DFT results

With r2SCAN, we obtain for Ge_2Si≡Ge• near SiO$_{2}$ on relaxed Si$_{0.25}$Ge$_{0.75}$(001) (0.5 Å into the Si0.25Ge0.75 from interface 2, total charge -1, reaction: Ge-H + H in a bond of the channel → bare Ge + H2) (remark: one path at one site in one model; the bonds that change differ from those named; the same calculation in HSE06 missed its lab check) an energy of the initial state relative to the neutral dangling bond alone, H2 in the gas and an electron at the conduction edge of Si0.25Ge0.75 of -0.64 eV and an energy of the transition state relative to the neutral dangling bond alone, H2 in the gas and an electron at the conduction edge of Si0.25Ge0.75 of 0.39 eV.